1. (101) face of alpha-cristobalite SiO2 with 2.4 O-bound trimethylsilyl groups and 2.4 OH groups per square nanometre, N atom (in a molecule with no bond to the surface; bonded to 2 C and Si; one of 3 alike) of intact adsorbed SiH(NMe2)3, coverage 0.61 per nm²: r2SCAN+rVV10 (remark: one of several forms of this termination) d(N–C) 1.45 Å, d(N–Si) 1.72 Å, z coordinate relative to the highest non-hydrogen atom of the slab without adsorbate 1.7 Å
2. pristine GaN(10-10), N atom (bonded to 2 C and Sn, and to Ga of the surface; one of 2 alike) of intact adsorbed Sn(NMe2)4, coverage 1.01 per nm²: r2SCAN+rVV10 d(N–C) 1.47 Å, d(N–Sn) 2.39 Å, r(N_ads–Ga_surf) 1.96 Å, z coordinate relative to the highest non-hydrogen atom of the slab without adsorbate 1.9 Å